DFT results

At the r²SCAN level, an extra Br atom in amorphous Ti42Si8N50 (in one cell, at the most stable site, with nearby atoms Ti 2.49, Ti 2.55, Ti 2.71, Ti 2.72, Si 2.75, N 2.78 Å away) (remark: a most stable site has a host atom moved to another place, and a lower one may have been missed; a learned potential made the glass) shows a net Bader charge of the bromine atom of -0.67 e, an approximate partial molar volume of bromine (per atom) of 6.9 Å³, a ΔM_cell on adding Br of -1.42 μ_B and a largest single-atom displacement in the host matrix (species: N) of 3.26 Å.
At the r²SCAN level, Br trapped at a vacancy in Ta in Im-3m (Br next to 11 Ta) shows a Br Bader charge of -0.85 e and a Bader atomic volume of bromine of 19.9 Å³.
According to r²SCAN, Br migration by the interstitial mechanism in Ni2Al3 in P-3m1 (at rest Br takes a site of Ni and pushes that atom out, at the highest saddle for diffusion in three dimensions, Br next to 5 Ni and 4 Al, host Al/Ni displaced off the lattice sites) has a Br Bader charge of -0.67 e and a Bader atomic volume of bromine of 19.4 Å³.